Simulation summary

With r2SCAN, we obtain for GaIrRhMg (space group F-43m) a modulus of rigidity (G) of 101 GPa, an E of 257 GPa, a Poisson's ratio of 0.28, a mass density of 11.6 g/cc, a bulk modulus under hydrostatic loading of 192 GPa and an elastic anisotropy (universal index) of 0.06.
With r2SCAN, we obtain for SrAlO4B (space group Pccn) an absolute value of eQV_zz/h at the aluminum nucleus of 8.96 MHz, a highest Al NQR frequency of 2.60 MHz, a principal component of the electric field gradient at the boron site of 2.61 ×10²¹ V/m², an asymmetry parameter η of the B EFG tensor of 0.19, an absolute value of eQV_zz/h at the boron nucleus of 2.57 MHz and a highest B NQR frequency of 1.29 MHz.